Formula; System; Method; Remark; Result
β-Si3N4(0001) surface without terminating groups; "etch step *Si + *NH2 + HCl(g) → *Si-Cl + NH3(g) (HCl turning NH2 into NH3; once the site has reacted with 2 HCl), in-plane cell area of 1.50 nm²"; r2SCAN+rVV10; "not checked against measurements; the surface is metastable, as it has a lower form"; "reaction barrier measured from the adsorbed initial state 0.55 eV; saddle-point energy relative to the separated-reactant asymptote -0.19 eV; ΔE‡_rev (adsorbed products → TS) 2.04 eV; largest forward energy span between any two states of the reaction profile, including desorption 2.20 eV"
otherwise H-passivated Si(001)-2×1 surface; reaction PH3(g) → PH2* + H* (dissociative adsorption) at neighbouring atoms of two dimers in one row (bare Si and bare Si), surface supercell of 2.36 nm²; ωB97M-V//r2SCAN+rVV10; r2SCAN+rVV10 missed its lab check on barriers; "activation energy with respect to the adsorbed reactant 0.26 eV; ΔE_TS with reactants at infinite separation as reference -0.92 eV; reverse barrier 2.00 eV"
crystalline SiO2 in the α-cristobalite form, (101) face, with 4.9 F atoms/nm²; ligand transfer F* + SiCl(CH3)3 → Cl* + SiF(CH3)3, which hands Cl to a top Si atom (originally bonded to 3 O and 1 F), cell area 1.63 nm²; rev-vdW-DF2//r2SCAN+rVV10; r2SCAN+rVV10 missed its lab check on barriers; "reaction barrier with respect to the adsorbed reactant 1.83 eV; saddle-point energy relative to the separated reactants 1.46 eV; barrier for the reverse step, starting from the adsorbed products 1.60 eV; effective activation energy E_a,eff (largest uphill climb from any state to a later one, desorption included) 1.83 eV"
otherwise H-passivated Si(001)-2×1 surface; reaction SiHCl3(g) → SiHCl2* + Cl* (dissociative adsorption) at neighbouring atoms of two dimers in one row (bare Ge and bare Ge), surface supercell of 2.36 nm²; HSE06-D3(BJ)//r2SCAN+rVV10; r2SCAN+rVV10 missed its lab check on barriers; "activation energy with respect to the adsorbed reactant 0.28 eV; ΔE_TS with reactants at infinite separation as reference -0.30 eV; reverse barrier 1.91 eV; energetic span δE, max(E_j − E_i) with state j after state i 0.28 eV"
TiN(111) terminated by a full O overlayer where the next N plane would sit, with one H per three O; reaction O-H* + Ru(EtCp)(NC4H4) → O-Ru(EtCp)* + pyrrole (Ru(EtCp)(NC4H4) = (ethylcyclopentadienyl)(pyrrolyl)ruthenium), supercell area of 0.93 nm²; optB88-vdW//r2SCAN+rVV10; "r2SCAN+rVV10 missed its lab check on barriers; a higher saddle may lie on the way; an unconfirmed saddle"; "energy barrier with respect to the adsorbed state 1.41 eV; ΔE‡ relative to the separated reactants -0.07 eV"
bare W(110); "reaction SiMe3(NHSiMe3) → hmds* + H* (by N-H scission; SiMe3(NHSiMe3) = hexamethyldisilazane), 1.13 nm² cell"; RPBE//r2SCAN+rVV10; r2SCAN+rVV10 missed its lab check on barriers; "energy barrier with respect to the adsorbed state 0.85 eV; ΔE‡ relative to the separated reactants 1.92 eV"
amorphous Al2O3 surface with an OH density of 7.2 nm⁻²; "reaction C6H13S* + H* → HexSH at a full inhibitor layer of hexanethiol (bound by HexSH + OH* → C6H13S* + H2O; 4.5 per nm²), supercell area of 1.11 nm²"; ωB97M-V//r2SCAN+rVV10; "r2SCAN+rVV10 missed its lab check on layers' densities and losses; one patch of a glass that a learned potential made; the slab has a lower form"; "ΔE‡ 1.15 eV; energy of reaction to the adsorbed products 0.28 eV; ΔE_r (gaseous product desorbed) 1.90 eV; desorption energy of the gaseous by-product 1.62 eV"
bare Ge(100), with buckled dimers (p(2×2)); etch step COF2(g) → COF (on 1 Ge) + F (on 1 Ge) (COF2 breaking its C-F bond), 1.28 nm² cell; rev-vdW-DF2//r2SCAN+rVV10; not checked against measurements; "reaction barrier measured from the adsorbed initial state 0.21 eV; saddle-point energy relative to the separated-reactant asymptote -0.23 eV; reverse barrier 1.47 eV; overall barrier height (largest energy of any state relative to any preceding state) 0.21 eV"
clean Mo(110) surface; reaction Ru(dmbd)(CO)3 → Ru(dmbd)(CO)2* + CO* (Ru(dmbd)(CO)3 = tricarbonyl(2,3-dimethylbutadiene)ruthenium), supercell area of 1.12 nm²; rev-vdW-DF2//r2SCAN+rVV10; "r2SCAN+rVV10 missed its lab check on barriers; a lower path may exist"; "energy barrier with respect to the adsorbed state 0.44 eV; ΔE‡ relative to the separated reactants -4.63 eV"
amorphous SiO2 (OH/Si = 1/6, modeled as Si36O75H6); reaction Si-O + HF → Si-F + H-O of one molecule with one Si-O bond, at the bond with the lowest TS energy found; PBE0-D3(BJ) on r2SCAN+rVV10 geometries; "barely checked against measurements; the glass is a bond-switching model; probably about 0.2 eV too low, to judge by coupled cluster on molecules; the attacked bond doesn't fully break"; reaction barrier measured from the molecule's most stable state beside the bond 1.02 eV
amorphous HfO2 with 6.7 OH per nm²; "reaction C3H9OSi* + H2O → C3H10OSi + OH* at a full inhibitor layer of methoxytrimethylsilane (bound by SiMe3(OMe) + H* → SiC3H9* + CH4O; 2.5 per nm²), 1.19 nm² cell"; ωB97M-V//r2SCAN+rVV10; "r2SCAN+rVV10 missed its lab check on layers' densities and losses; one patch of a glass that a learned potential made"; "energy barrier with respect to the adsorbed state 1.17 eV; ΔE‡ relative to the separated reactants 0.15 eV; ΔE_rxn (separated reactants → adsorbed products) -0.11 eV; reaction energy to the fully separated products, referenced to the separated reactants 0.55 eV; desorption energy of the gaseous by-product 0.66 eV"
bare Cu(110); etch step HBr(g) → Br (on 2 Cu) + H (on 3 Cu) (HBr breaking its H-Br bond), 1.08 nm² cell; r2SCAN+rVV10; "not checked against measurements; no saddle was found"; activation barrier relative to the initial state 0.00 eV